Within LAK on r²SCAN geometries, an In atom (bonded to 6 O at 2.08 to 2.41 Å) in amorphous In-Ga oxide (In:Ga = 2:1) (defect-free, quenched sample 8) (remark: such values missed their lab check, which had only other elements; a learned potential made the glass) is found to have a ¹¹⁵In NMR quadrupolar coupling parameter C_Q of 309 MHz.
An In atom (bonded to 5 O; 3.72 Å from the defect) at an O vacancy (charge +2; the missing O was bonded to 3 In; nearest metals In at 1.9 Å, In at 2.1 Å, In at 3.0 Å, In at 3.6 Å and In at 3.7 Å) in amorphous In-Zn oxide (In:Zn = 5:1) was studied in LAK on r²SCAN geometries (remark: such values missed their lab check, which had only other elements; a learned potential made the glass; includes a lasting rearrangement of the glass), where its ¹¹⁵In NMR quadrupolar coupling parameter C_Q equals 142 MHz.
Within r2SCAN meta-GGA, an In atom (bonded to 5 O; 2.48 Å from the defect) at an O vacancy holding one H (charge +1; as H on metal; the missing O was bonded to 4 In; nearest metals In at 2.1 Å, In at 2.1 Å, In at 2.4 Å, In at 2.5 Å and In at 3.5 Å) in amorphous In2O3 (remark: such values missed their lab check, which had only other elements; a learned potential made the glass; the sign means little, as η is near 1) is found to have a ¹¹⁵In NMR quadrupolar coupling parameter C_Q of -167 MHz and an asymmetry parameter of the nuclear quadrupole interaction of 0.98.
Within r2SCAN meta-GGA, an In atom (bonded to 5 O and 1 H; to 6 O without the defect; 2.26 Å from the defect) at an O vacancy holding one H (charge +1; as H on metal; the missing O was bonded to 4 In; nearest metals In at 1.9 Å, In at 2.3 Å, In at 2.6 Å, In at 2.8 Å and In at 3.3 Å) in a-InGaO (In:Ga = 3:1) (remark: such values missed their lab check, which had only other elements; a learned potential made the glass; the sign means little, as η is near 1) is found to have a ¹¹⁵In NMR quadrupolar coupling parameter C_Q of -268 MHz and an asymmetry parameter of the nuclear quadrupole interaction of 0.93.